DFT results

When the gas-phase dissociative ionization e⁻ + LuMe2 → LuMe + CH3⁺ + 2 e⁻ is calculated with ωB97M-V//ωB97X-D3(BJ) (remark: not checked against measurements), the thermochemical onset at 0 K is 11.78 eV.
We ran DFT (PBEsol) on the Al impurity on the (111) surface of Cu (space group #225) (unreconstructed, with the A step (close-packed, with a square microfacet), on the vicinal (557) surface with terraces 12.4 Å wide, one Al per 7.6 Å of step, with Al in place of a top-layer Cu atom in the terrace's middle) and found that its z − z(unrelaxed terrace) is 0.10 Å and its minimum Al-Cu distance is 2.51 Å.
When the nearest metal to an H on metal at an O vacancy holding one H (charge -1; with two electrons trapped on metals) in a-In–Ga–Zn–O with cation ratio In:Ga:Zn = 5:1:6 is calculated with HSE06 ΔSCF on r2SCAN geometries (remark: not checked against measurements; a learned potential made the glass; without the cell's charged background, about 0.2 eV higher per unit of positive charge; most sites may ionize in a larger cell; some sites include a lasting rearrangement of the glass; most sites are probably less stable than at charge +1), the Zn 2p ⟨ΔE<sub>b</sub>⟩ over 4 Zn sites (zero at the mean Zn binding energy of the film without defects) is 0.10 eV, the minimum Zn 2p core-level shift (CLS) across 4 Zn sites, referenced to the mean Zn binding energy in the defect-free film is -0.10 eV and the Zn 2p binding energy minus its mean over Zn atoms in the defect-free film, highest of 4 sites where the atom in question is Zn is 0.29 eV.
When the reaction Zr(N(CH3)2)2* + H* → Zr(N(CH3)2)* + HN(CH3)2* on Si-terminated ZrSi2(021) (axes c < a < b) is calculated with rev-vdW-DF2 (remark: the saddle is only one stage's, and another may be higher; DFT didn't follow the whole path), the stretched Zr-N bond length in the TS geometry (bond breaking) is 2.29 Å, the N–H distance in the transition state, forming bond is 1.50 Å, the magnitude of the TS imaginary frequency with the slab atoms held fixed is 899 cm⁻¹, the net QTAIM charge on the adsorbate in the transition state is 0.52 e and the ZPE(TS) − ZPE(reactant state) is -0.04 eV.
When CaTiO<sub>3</sub> crystallized in a perovskite lattice ((110) film clamped to the lattice of SrRuO3, space group Pna21) is calculated with r2SCAN+rVV10 (remark: not checked against measurements), the strain energy referenced to the fully relaxed, stress-free cell is 55.1 meV per formula unit, the average in-plane stress σ<sub>avg</sub> (> 0 for tension) is 6.2 GPa and the biaxial misfit strain (+ tensile, − compressive) is 2.65 %.
When an H atom (neighbours Ga at 1.55 Å (which has 3 O); nearest O at 2.74 and 2.85 Å) at an O vacancy holding one H (charge 0; as H on metal; the missing O was bonded to 2 Ga and 2 Zn; nearest metals Ga at 1.8 Å, Zn at 2.6 Å, Zn at 2.8 Å, Zn at 3.3 Å and Ga at 3.4 Å) in amorphous oxide of Ga and Zn in the atomic ratio 1:2 is calculated with r2SCAN meta-GGA (remark: not checked against measurements; a learned potential made the glass; this form is never the stable one in HSE06), the A<sub>iso</sub>(¹H) is 6.3 MHz, the ¹H A-tensor principal value (smallest by absolute value) is 4.5 MHz, the intermediate-magnitude principal value of the ¹H hyperfine tensor is 5.1 MHz and the principal ¹H hyperfine coupling constant of greatest magnitude is 9.3 MHz.
When an O atom (bonded to Mo, and to 3 W of the surface) of intact adsorbed MoO2Cl2 on pristine W(110) (coverage 0.88 per nm²) is calculated with RPBE ΔSCF on r2SCAN+rVV10 geometries (remark: its lab check passed, but had no case like this; partly dissociated, with a bond stretched by over 18%; at best metastable, as a reacted form is lower), the O 1s core-electron binding energy (CEBE) from E<sub>F</sub> on a scale anchored to one measured line is 531.14 eV.
When carbon in an interstitial position in HfAl intermetallic (space group #63) is calculated with LAK + defect scattering theory (remark: not checked against measurements), the direction-averaged residual resistivity per atomic percent in the dilute limit is 14.0 μΩ cm per at.%.
When a Ga atom (bonded to 4 O; to 5 O without the defect; 3.23 Å from the defect) at an O vacancy (charge 0; the missing O was bonded to 4 In; nearest metals In at 1.9 Å, In at 2.1 Å, In at 2.3 Å, In at 3.0 Å and Ga at 3.2 Å) in amorphous oxide of In and Ga in the atomic ratio 3:1 is calculated with LAK on r2SCAN geometries (remark: such values missed their lab check; a learned potential made the glass; it may ionize in a larger cell; the sign means little, as η is near 1), the C_Q (e²qQ/h) of ⁷¹Ga is 13.7 MHz.
We ran PBEsol on r2SCAN+rVV10 geometries on a free-standing rutile (P42/mnm) SnO<sub>2</sub>(101) slab with 7 cation layers (bare) (remark: not checked against measurements) and found that its E<sub>surf</sub> (mean of both faces) is 1.56 J/m^2, its relative energy with respect to the bulk rutile phase (P42/mnm) is 377.2 meV per cation and its unsigned vacuum potential jump ΔV<sub>vac</sub> between opposite faces is 0.00 eV.
When gaseous AlMe3(OMe2) (name: (dimethyl ether)trimethylaluminium) is calculated with PBE0-D3(BJ)//ωB97X-D3(BJ) (remark: not checked against measurements), the vertical ionization energy is 8.63 eV, the adiabatic ionization energy is 7.70 eV, the EA_ad (anion is a loosely bound fragment complex) is 0.60 eV and the anion VDE (anion is a weakly bound complex of fragments) is 3.74 eV.
We ran scalar-relativistic r2SCAN on a single gas-phase pair of neutral S and Ca atoms (lowest electronic state found, positive if the Ca end is positive) and found that its dipole moment at R = 0.15 Å is -1.21 D, its dipole moment at R = 0.2 Å is -0.93 D, its dipole moment at R = 0.25 Å is -2.00 D, its dipole moment at R = 0.3 Å is -0.63 D, its dipole moment at R = 0.35 Å is 5.34 D and its dipole moment at R = 0.4 Å is 4.97 D.
We ran r2SCAN+rVV10 on Ir single atom on pristine 1T-phase HfS<sub>2</sub> monolayer, free-standing (at the transition state for passing through) and found that its E<sub>def</sub>(sheet) is 3.77 eV.
When Rh self-diffusion along the Σ3 (111)[1-10] symmetric tilt grain boundary in fcc Rh is calculated with RPBE (remark: the same calculation in r2SCAN missed its lab check), the Rh vacancy migration energy along [1-10] is 1.51 eV, the Rh vacancy migration energy along [11-2] is 1.51 eV, the Rh SIA migration energy along [1-10] is 0.33 eV and the Rh SIA migration energy along [11-2] is 0.33 eV.
We ran RPBE on r2SCAN geometries on slip by 1/3[1-100] on the (0001) plane in Ti (space group #194) (under 3% tensile strain along the plane's normal, counting the work against that constant stress) (remark: not checked against measurements; the true top may lie between two points) and found that its unstable SFE with out-of-plane relaxation only is 358 mJ/m² and its generalized stacking fault energy (GSFE) at the end of the slip path, relaxed only normal to the fault plane is 255 mJ/m².
When the reaction Si-H + NH3 → Si-NH2 + H2 of one molecule with one Si-H bond in amorphous SiN:H containing 20 at.% hydrogen (modeled as Si<sub>44</sub>N<sub>62</sub>H<sub>26</sub>) (at one 1.46 Å bond picked as typical, with the attacked Si bonded to 1 H and 3 N, and the leaving H to 1 Si, at the transition state) is calculated with r2SCAN+rVV10 (remark: the glass is a bond-switching model), the Bader effective charge of the Si being attacked is 2.99 e, the Bader charge on the leaving H atom is -0.48 e, the net atomic charge of the molecule's N from Bader analysis is -1.50 e and the Bader effective charge of the H atom that undergoes transfer is 0.36 e.
When the gas-phase reaction SnEt4 → SnHEt3 + C2H4 is calculated with r2SCAN-D4//PBE0-D3(BJ) (remark: not checked against measurements), the enthalpy change of the reaction at 298 K is 110.5 kJ mol⁻¹.
When B on C's site next to interstitial H in 4H-SiC (space group P63mc) (4H polytype, charge 0, Cs symmetry, local vibrational mode: the 2nd highest of 2, a bend or wag of H across its bond to B) is calculated with r2SCAN meta-GGA, the Δω<sub>harm</sub> (H→D at the defect) is -421.4 cm⁻¹ and the ratio of harmonic wavenumbers before and after replacing the H atom in the defect with deuterium is 1.373.
We ran HISS on an indium–boron defect pair (In<sub>Si</sub>–B<sub>Si</sub>) in diamond cubic Si (net spin 0 μB at charge 0 and 1 μB at charge -1) (remark: the spin is unsure; such values missed their lab check) and found that its E(q = 0, R<sub>eq</sub> of q = -1) − E(q = 0, R<sub>eq</sub> of q = 0) is 0.20 eV, its electron–phonon coupling strength (Huang–Rhys factor) in charge state 0, from the geometry of charge state -1 is 16, its ħΩ (charge 0, 0/-1 configuration coordinate) is 13 meV, its E(q = -1, R<sub>eq</sub> of q = 0) − E(q = -1, R<sub>eq</sub> of q = -1) is 0.31 eV, its electron–phonon coupling strength (Huang–Rhys factor) in charge state -1, from the geometry of charge state 0 is 17 and its ħΩ (charge -1, 0/-1 configuration coordinate) is 19 meV.
We ran DD-RSH-CAM on substitutional yttrium on the tantalum site in LiNbO3-type LiTaO<sub>3</sub> and found that its shortest Y–O bond length, q = -1 is 2.13 Å, its displacement of Y from the lattice site in charge state -1 is 0.11 Å, its shortest Y–O bond length, q = -2 is 2.14 Å and its displacement of Y from the lattice site in charge state -2 is 0.01 Å.
When the polar dissociation of an isolated AlH<sub>2</sub> molecule to AlH⁺ and H⁻ by electron impact is calculated with ωB97M-V//ωB97X-D3(BJ) (remark: not checked against measurements), the thermochemical onset at 0 K is 9.36 eV.
When the gas-phase dissociative electron attachment e⁻ + La(tBu)Cl2 → LaCl2⁻ + tBu is calculated with ωB97M-V//ωB97X-D3(BJ) (remark: not checked against measurements), the thermochemical onset at 0 K is 1.30 eV.
We ran B3LYP-D4/C-PCM with no outer waters on the [MoO<sub>2</sub>(C<sub>6</sub>H<sub>4</sub>O<sub>2</sub>)(OH)(H<sub>2</sub>O)]⁻ anion in water (distorted octahedral, singlet, ligand bound by 2 phenolic O; ligand, in any protonation state: catecholate) and found that its shortest bond length from Mo to the ligand's phenolic O is 1.995 Å, its longest bond length from Mo to the ligand's phenolic O is 2.102 Å, its shortest bond length from Mo to oxo is 1.718 Å, its longest bond length from Mo to oxo is 1.725 Å, its r(Mo-OH) is 1.930 Å and its Mo–OH2 bond length is 2.588 Å.
When In on Al's site next to a vacancy of Al in wurtzite AlN (space group P63mc) (in the lowest form on its migration path) is calculated with DFT (PBEsol) (remark: a rival form or path lies close; not checked against measurements), the charge-state -3 relaxation volume, Fermi level pinned to the valence band edge is 13.4 Å^3 and the ΔV<sub>rel</sub> (q = -3, E<sub>F</sub> = E<sub>C</sub>) is -6.4 Å^3.